First-principles data

Formula & Space group & System & Method & Result \\
\hline
tetragonal K2SnBr6 & P4/mnc & +2.4% biaxial strain in the (001) plane, other dimensions held & MACE-MPA-0 (machine-learned potential) & elastic strain energy 2.111 meV atom⁻¹; average of the two in-plane principal stresses (tension taken as positive) 0.327 GPa \\
ordered ZrSe1.5S1.5 & - & ultrathin sheet, in-plane strain: +2%, biaxial & LDA & elastic strain energy 6.593 meV atom⁻¹; average in-plane stress (tensile positive) 2.220 N/m \\
PbZrO3 (PZO) & Amm2, no. 38 & -2% isotropic strain within the (001) plane & PET-OMat-S (machine-learned potential) & elastic strain energy 9.467 meV atom⁻¹; average of the two in-plane principal stresses (tension taken as positive) -5.058 GPa \\
CdSiN2 & R3m, no. 160 & +1% isotropic strain within the (0001) plane & r2SCAN & elastic strain energy 2.063 meV atom⁻¹; average of the two in-plane principal stresses (tension taken as positive) 2.778 GPa \\
PtPd3Ni2Si3 & Amm2, no. 38 & uniaxially strained by +3% along [100], zero transverse strain & PET-OMat-S (machine-learned potential) & elastic strain energy 6.961 meV atom⁻¹; axial stress under uniaxial loading (tensile positive) 5.599 GPa \\
SrCuSb & P6_3/mmc, no. 194 & uniaxially strained by -1% along [0001] & PET-MAD-S 1.6 (machine-learned potential) & elastic strain energy 0.524 meV atom⁻¹; axial stress under uniaxial loading (tensile positive) -0.614 GPa \\
CdZn3SSe3 & R3m & +2% uniaxial strain along [1-100], other dimensions held & SevenNet-l3i5 (machine-learned potential) & elastic strain energy 2.568 meV atom⁻¹; axial stress under uniaxial loading (tensile positive) 1.690 GPa \\
RuV2WO10 & Pmn21 & +2% biaxial strain in the (001) plane & PBE & elastic strain energy 5.149 meV atom⁻¹; average of the two in-plane principal stresses (tension taken as positive) 2.608 GPa \\